Formula	Case	Method	Remark	Result
glassy La0.1818Hf0.1818O0.6364	Ta substituting for Hf, mean over sites	HSE06	this method missed its lab check; a learned potential made the glass; only 1 of 6 sites gave a value	vertical level above valence band (charge +1 to 0) 5.07 eV; vertical level below conduction band (charge +1 to 0) 0.38 eV
glassy Hf0.3333O0.6667	Ru substituting for Hf, mean over sites	HSE06	this method missed its lab check; a learned potential made the glass	vertical level above valence band (charge -2 to -1) 2.51 eV; vertical level below conduction band (charge -2 to -1) 3.11 eV
amorphous AlN	interstitial B, mean over sites	HSE06	this method missed its lab check in oxides; a learned potential made the glass	vertical level above valence band (charge +2 to +3) 0.17 eV; vertical level below conduction band (charge +2 to +3) 3.38 eV; vertical level above valence band (charge +2 to +1) 2.94 eV; vertical level below conduction band (charge +2 to +1) 0.60 eV
glassy In0.4O0.6	Se substituting for O, mean over sites	HSE06	this method missed its lab check; a learned potential made the glass	vertical level above valence band (charge +1 to +2) 0.13 eV; vertical level below conduction band (charge +1 to +2) 1.98 eV; vertical level above valence band (charge 0 to +1) 0.25 eV; vertical level below conduction band (charge 0 to +1) 1.87 eV
glassy La0.1818Si0.1818O0.6364	vacant O site, mean over sites	HSE06	this method missed its lab check; a learned potential made the glass	vertical level above valence band (charge +1 to +2) 1.06 eV; vertical level below conduction band (charge +1 to +2) 4.78 eV; vertical level above valence band (charge +1 to 0) 4.79 eV; vertical level below conduction band (charge +1 to 0) 1.04 eV; vertical level above valence band (charge 0 to +1) 0.79 eV; vertical level below conduction band (charge 0 to +1) 5.05 eV
glassy Nb0.2857O0.7143	Pb substituting for Nb, mean over sites	HSE06	this method missed its lab check; a learned potential made the glass; only 1 of 6 sites gave a value	vertical level above valence band (charge -1 to 0) 0.62 eV; vertical level below conduction band (charge -1 to 0) 3.61 eV
amorphous Si3N4	interstitial F, mean over sites	HSE06	this method missed its lab check in oxides; a learned potential made the glass; only 2 of 6 sites gave a value	vertical level above valence band (charge 0 to -1) 1.92 eV; vertical level below conduction band (charge 0 to -1) 2.42 eV
amorphous Si2N2O	S on N's site, mean over sites	HSE06	this method missed its lab check in oxides; a learned potential made the glass; only 3 of 6 sites gave a value	vertical level above valence band (charge -1 to 0) 0.66 eV; vertical level below conduction band (charge -1 to 0) 3.89 eV
glassy Y0.4O0.6	interstitial Mg atom, mean over sites	HSE06	this method missed its lab check; a learned potential made the glass	vertical level above valence band (charge 0 to +1) 3.04 eV; vertical level below conduction band (charge 0 to +1) 2.13 eV
amorphous InGaZnO4	Pt on In's site, mean over sites	HSE06	this method missed its lab check; a learned potential made the glass; often inside a band	vertical level above valence band (charge 0 to -1) 3.45 eV; vertical level below conduction band (charge 0 to -1) -0.73 eV
amorphous Al2O3	Fe on Al's site, mean over sites	HSE06	this method missed its lab check; a learned potential made the glass	vertical level above valence band (charge -2 to -1) 3.85 eV; vertical level below conduction band (charge -2 to -1) 1.65 eV
glassy Al0.25Hf0.125O0.625	interstitial Ca atom, mean over sites	HSE06	this method missed its lab check; a learned potential made the glass; only 2 of 6 sites gave a value	vertical level above valence band (charge 0 to +1) 2.92 eV; vertical level below conduction band (charge 0 to +1) 3.02 eV
glassy Hf0.1667Si0.1667O0.6667	interstitial Cl atom, mean over sites	HSE06	this method missed its lab check; a learned potential made the glass	vertical level above valence band (charge +1 to 0) 5.46 eV; vertical level below conduction band (charge +1 to 0) 0.48 eV; vertical level above valence band (charge 0 to -1) 3.49 eV; vertical level below conduction band (charge 0 to -1) 2.45 eV
glassy Zr0.1667Si0.1667O0.6667	interstitial B atom, mean over sites	HSE06	this method missed its lab check; a learned potential made the glass	vertical level above valence band (charge +2 to +3) 1.97 eV; vertical level below conduction band (charge +2 to +3) 3.64 eV; vertical level above valence band (charge +1 to +2) 0.12 eV; vertical level below conduction band (charge +1 to +2) 5.46 eV
amorphous Ta2O5	Hf on Ta's site, mean over sites	HSE06	this method missed its lab check; a learned potential made the glass	vertical level above valence band (charge 0 to -1) 2.68 eV; vertical level below conduction band (charge 0 to -1) 2.21 eV
amorphous Sc2O3	interstitial C, mean over sites	HSE06	this method missed its lab check; a learned potential made the glass	vertical level above valence band (charge +3 to +4) 0.99 eV; vertical level below conduction band (charge +3 to +4) 4.49 eV; vertical level above valence band (charge +3 to +2) 4.67 eV; vertical level below conduction band (charge +3 to +2) 0.82 eV; vertical level above valence band (charge +2 to +1) 5.11 eV; vertical level below conduction band (charge +2 to +1) 0.37 eV
glassy La0.4O0.6	Co substituting for La, mean over sites	HSE06	this method missed its lab check; a learned potential made the glass; only 1 of 6 sites gave a value	vertical level above valence band (charge 0 to +1) -0.24 eV; vertical level below conduction band (charge 0 to +1) 4.90 eV
glassy Zr0.3333O0.6667	Ca substituting for Zr, mean over sites	HSE06	this method missed its lab check; a learned potential made the glass	vertical level above valence band (charge -1 to -2) 2.95 eV; vertical level below conduction band (charge -1 to -2) 2.26 eV
glassy Hf0.1818Si0.1818N0.1818O0.4545	antisite O on the N site, mean over sites	HSE06	this method missed its lab check in oxides; a learned potential made the glass; only 1 of 6 sites gave a value	vertical level above valence band (charge +1 to 0) 3.94 eV; vertical level below conduction band (charge +1 to 0) 0.33 eV; vertical level above valence band (charge 0 to -1) 4.84 eV; vertical level below conduction band (charge 0 to -1) -0.57 eV
glassy Ti0.3333O0.6667	Sn substituting for Ti, mean over sites	HSE06	this method missed its lab check; a learned potential made the glass; only 1 of 6 sites gave a value	vertical level above valence band (charge +1 to 0) 2.85 eV; vertical level below conduction band (charge +1 to 0) 1.42 eV
amorphous Si4O5N2	C on O's site, mean over sites	HSE06	this method missed its lab check in oxides; a learned potential made the glass; HSE06 spreads holes too much in silica; only 3 of 6 sites gave a value	vertical level above valence band (charge 0 to +1) -0.26 eV; vertical level below conduction band (charge 0 to +1) 5.92 eV
amorphous ZnSnO3	H on O's site, mean over sites	HSE06	this method missed its lab check; a learned potential made the glass; only 2 of 6 sites gave a value	vertical level above valence band (charge 0 to +1) 1.32 eV; vertical level below conduction band (charge 0 to +1) 1.11 eV
glassy Ga0.4O0.6	Te substituting for Ga, mean over sites	HSE06	this method missed its lab check; a learned potential made the glass	vertical level above valence band (charge +2 to +3) 0.20 eV; vertical level below conduction band (charge +2 to +3) 3.55 eV; vertical level above valence band (charge +2 to +1) 2.85 eV; vertical level below conduction band (charge +2 to +1) 0.90 eV; vertical level above valence band (charge 0 to +1) 2.08 eV; vertical level below conduction band (charge 0 to +1) 1.67 eV
glassy Zr0.1818Al0.1818O0.6364	holes trapped by the film itself, mean over sites	HSE06	this method missed its lab check; a learned potential made the glass; only 2 of 6 sites gave a value	vertical level above valence band (charge +2 to +1) 4.97 eV; vertical level below conduction band (charge +2 to +1) 0.29 eV
glassy Ge0.3333O0.6667	Mn substituting for Ge, mean over sites	HSE06	this method missed its lab check; a learned potential made the glass	vertical level above valence band (charge -1 to 0) 1.36 eV; vertical level below conduction band (charge -1 to 0) 3.87 eV; vertical level above valence band (charge -2 to -1) 3.01 eV; vertical level below conduction band (charge -2 to -1) 2.21 eV
glassy W0.25O0.75	Mo substituting for W, mean over sites	HSE06	this method missed its lab check; a learned potential made the glass	vertical level above valence band (charge +1 to 0) 2.72 eV; vertical level below conduction band (charge +1 to 0) 1.05 eV; vertical level above valence band (charge -1 to 0) 1.99 eV; vertical level below conduction band (charge -1 to 0) 1.80 eV
glassy Sr0.2Ti0.2O0.6	interstitial H atom, mean over sites	HSE06	this method missed its lab check; a learned potential made the glass	vertical level above valence band (charge -1 to 0) 0.45 eV; vertical level below conduction band (charge -1 to 0) 4.36 eV
glassy Al0.25Si0.125O0.625	Ge substituting for Al, mean over sites	HSE06	this method missed its lab check; a learned potential made the glass; HSE06 spreads holes too much in silica	vertical level above valence band (charge 0 to +1) 1.26 eV; vertical level below conduction band (charge 0 to +1) 4.48 eV; vertical level above valence band (charge 0 to -1) 5.27 eV; vertical level below conduction band (charge 0 to -1) 0.46 eV; vertical level above valence band (charge -1 to 0) 1.20 eV; vertical level below conduction band (charge -1 to 0) 4.54 eV
amorphous CaMgSi2O6	Cr on Mg's site, mean over sites	HSE06	this method missed its lab check; a learned potential made the glass; HSE06 spreads holes too much in silica; only 3 of 6 sites gave a value	vertical level above valence band (charge +3 to +2) 1.27 eV; vertical level below conduction band (charge +3 to +2) 4.57 eV
glassy Al0.4286N0.1429O0.4286	vacant Al site, mean over sites	HSE06	this method missed its lab check in oxides; a learned potential made the glass	vertical level above valence band (charge -3 to -2) 1.23 eV; vertical level below conduction band (charge -3 to -2) 3.27 eV